According to HSE, the (010) surface of CaGa4 (space group C2/m) (9.1 Å film) has a N(E) within ~0.2 eV of EF of 0.271 states/eV per atom.

At the TM level, the (100) surface of SrRhZn (space group P4/nmm) (11.2 Å film) (remark: doubtful: it includes the strain energy of another functional's geometry) shows a surface energy γ of 1.1 J m-2.

At the r²SCAN level, Hf3Co (space group Pm-3n) shows a lattice parameter a of 5.280 angstrom, a D_calc of 13.41 g/cc, a mean nearest-neighbor separation of 2.718 angstrom and an average distance d_avg from Co to the 12 nearest atoms of 2.952 angstrom.

According to r²SCAN, orthorhombic BaMgSi (space group Pnma, orthorhombic) has a D_calc of 3.781 g/cc, a mean nearest-neighbor separation of 3.015 angstrom, a lattice parameter a of 8.222 angstrom, a b-axis length of 4.790 angstrom, a unit-cell edge length c of 8.461 angstrom and an average distance d_avg from Mg to the 4 nearest atoms of 2.897 angstrom. When BaMgSi (anti-PbFCl type, P4/nmm) is measured, the density is 3.76 g/cm³ (from cell volume, X-ray).

According to optPBE-vdW, niobium substituting for titanium in hexagonal Ti2ZnN (space group P63/mmc, hexagonal) (1 of 16 replaced) has a N(E) within ~0.4 eV of EF of 0.572 states/eV per atom.

At the r²SCAN level, tellurium substituting for cadmium in cubic CdO (cadmium(II) oxide) (space group Fm-3m, cubic) (1 of 16 replaced) shows a substitution energy of 2.9 eV.

At the GGA-PBEsol level, orthorhombic Ti2V3Al (space group Amm2, orthorhombic) shows a vt (polycrystal) of 3.061 km s⁻¹ and a Debye temperature from elastic wave velocities of 420.0 K.

At the MACE-MPA-0 (machine-learned potential) level, Y6Sc6ON11 (space group P-1) (close pair) shows a pair interaction energy E_int (negative values indicate attraction) of 0.233 eV.

According to r2SCAN+rVV10, a neutral titanium-on-tantalum antisite in tetragonal TiTaCo2Al4 (space group P4mm, tetragonal) (32-site supercell, all Δμ = 0 relative to the elemental phases) has an energy of formation of -0.5 eV.

According to r²SCAN, the (10-10) surface of CaCu2Si (space group R-3m) (4.7 Å film) has an electron work function of 3.0 eV.

According to r²SCAN, orthorhombic Ga2BN3 (100) (space group Imm2, orthorhombic) (7.4 Å thick film) has a surface energy γ of 1.6 J m-2.

At the PBEsol+D3 level, tetragonal SrTe2 (100) (space group I4/mcm, tetragonal) (3.5 Å thick film) shows a valence band maximum below the vacuum level of 4.4 eV.

At the HSE level, W substituting for V (site 1 of 2) in TaNbV2O6 (space group R3) (1 in 8) (remark: doubtful: it includes the strain energy of another functional's geometry) shows a substitution energy of 3.4 eV.

At the PET-OMat-S+D3(BJ) (machine-learned potential) level, monoclinic ordered In0.2Ga0.2Al0.6Sb (space group Cm, monoclinic) shows a mean atomic volume of 30 Å³/atom.

According to GGA-PBEsol, hexagonal UCuGa (11-20) (space group P63/mmc, hexagonal) (6.9 Å thick film) has a N(E) within ~0.2 eV of EF of 1.649 states/eV per atom, a spin polarization near the Fermi level of 46.47 % and a largest local spin magnetic moment μ_spin of 2.206 μ_B.

At the r²SCAN level, orthorhombic La2Ni2Au (100) (space group Cmmm, orthorhombic) (7.8 Å thick film) shows a N(E) within ~0.2 eV of EF of 0.758 states/eV per atom.